Calculated properties

Formula  System  Theory  Shortest bond length from Pd to the ligand's ring N [Å]  Longest bond length from Pd to the ligand's ring N [Å]  Bond length from Pd to hydroxide [Å]  Bond length from Pd to water [Å]
[Pd(CH2N5)(CH3N5)(OH)(H2O)] in aqueous solution  square planar, singlet, ligand bound by 2 ring N, protonated at ring N; ligand, in any protonation state: 5-aminotetrazolate  B3LYP-D4/C-PCM with no outer waters  2.000  2.039  1.983  2.107